First-principles data

Calculations on orthorhombic K2SiP2 (Ibam) with r2SCAN0 yield a computed band gap of 2.84 eV.
With r2SCAN+D3(BJ), we obtain for rhombohedral CdAl4P4Se (R3m) an electron effective mass of 0.35 m_e.
With r²SCAN, we obtain for rhombohedral ScAgSeTe (R-3m) (under 0.5 GPa) a change in volume of -0.794 %.
With r²SCAN, we obtain for rhombohedral FrRuF6 (R-3) (remark: without LO-TO splitting) a highest zone-center phonon of 647 cm-1.
Calculations on MgGa2O4 (Cmcm) with r2SCAN0 yield a computed band gap of 6.19 eV.
With N12, we obtain for monoclinic MnCo4Pd (P2/m) a formation energy of 0.10 eV/atom.
When CuAl (body-centered orthorhombic) is measured, the density is 5.13 g/cm³. Calculations on orthorhombic CuAl (Pnma) with GGA-PBEsol yield a density of 5.482 g/cm³, a mean distance to the nearest neighbour of 2.497 Å, a lattice constant a of 6.337 Å, a lattice constant b of 2.860 Å, a lattice constant c of 6.053 Å and a mean distance from the Cu site to its 10 nearest neighbours of 2.586 Å.
Calculations on orthorhombic MgSnPAs (I212121) with GGA-PBEsol yield a bulk modulus of 55 GPa.
Calculations on trigonal In2Al2P3As (P3m1) (in the Ga2Al2P3As lattice) with HISS yield a computed band gap of 1.83 eV.
Calculations on orthorhombic ScIn2AlN4 (Cmmm) (under 1.5 GPa) with HSE yield a volume of 11.2 Å³/atom.
With HSE, we obtain for hexagonal CsLaO2 (P63/mmc) a computed smallest direct gap of 4.295 eV.
With DD-RSH-CAM, we obtain for monoclinic Sn3GeSe4 (Pm) a computed smallest direct gap of 1.360 eV.